With DFT (PBE), we obtain for Ge4SSe3 (space group Pm) (under uniaxial strain of +0.5% in the [010] direction) a calculated direct band gap of 0.994 eV. Calculations on a sheet of GaIn5Te2Se4 with revPBE yield a calculated direct band gap of 1.307 eV. With PBE+D3(BJ), we obtain for ZrCl4 (space group P2/c) (-1.2% uniaxial strain along [100]) a calculated direct band gap of 3.620 eV. With HSE06@PBE, we obtain for AlBNP (space group P3m1) ((0001) plane strained biaxially by -1%) a calculated direct band gap of 2.154 eV.